Simulation summary

Within r2SCAN, zinc metal (R-3m) is found to have a reflectivity for light of wavelength 450 nm of 83 %, a reflectivity for light of wavelength 550 nm of 75 %, a reflectivity for light of wavelength 633 nm of 72 % and a reflectivity for light of wavelength 650 nm of 71 %.

Within r2SCAN+rVV10, Fr2LuInI6 (Fm-3m) is found to have an E_form of -1.41 eV/atom.

Within r2SCAN, Hf4MoGe3 (I4/mcm) is found to have a per-atom electron population of the occupied Ge(4p) states of 3.0 and an E_F-referenced center of mass of the occupied Ge 4p partial DOS of -3.54 eV.

Within r2SCAN+U+rVV10, cupric sulfate (P21/m) is found to have a mean Bader effective charge Q_B of Cu of 1.29 e, a mean Bader effective charge Q_B of S of 4.01 e and a mean Bader effective charge Q_B of O of -1.33 e.

NASICON-type RbSn2(PO4)3 was studied in r2SCAN, where its principal EFG component V_zz at the P site equals -0.75 ×10²¹ V/m² and its η of the EFG at P equals 0.91.

Within r2SCAN, ScRuSi (P-62m) is found to have a real part of the dielectric function at 633 nm of 7.1 and an imaginary relative permittivity (2nk) at 633 nm of 25.

Within r2SCAN, Li2TaO3 (C2/m) is found to have a calculated lowest direct bandgap of 1.20 eV and a calculated band gap including spin-orbit coupling of 0.68 eV.

V2WS6 (C2/m) was studied in r2SCAN+rVV10, where its average Bader volume per V atom equals 8.5 Å3, its average Bader volume per W atom equals 12.7 Å3 and its average Bader volume per S atom equals 22.0 Å3.

LiSrBS3 (Pnma) was studied in r2SCAN, where its C44 equals 17.1 GPa, its C55 equals 15.6 GPa and its C66 equals 27.0 GPa.

Rb2HfSeS2 (Cmcm) was studied in r2SCAN+rVV10, where its normalized first moment of the occupied S 3p projected density of states about the VBM equals -2.08 eV.

Pu2F5 (Ibam) was studied in r2SCAN, where its total magnetic moment per atom equals 0.00 μ_B/atom.

Sr4Pd3Ag (Pmm2) was studied in r2SCAN, where its free-carrier plasma frequency equals 3.56 eV, its RMS Fermi velocity equals 6.33 ×10⁵ m/s, its ρ·λ equals 25.7 ×10⁻¹⁶ Ω m², its ω_p,min equals 3.18 eV, its max. plasma freq. equals 4.11 eV and its ρ_0λ along the best axis equals 21.4 ×10⁻¹⁶ Ω m².